[DFT-PBE] cubic ZnTiIr2 (Fm-3m, No. 225), ε_biax = -2.4% in the (111) plane: mean atomic volume = 14 Å³ per atom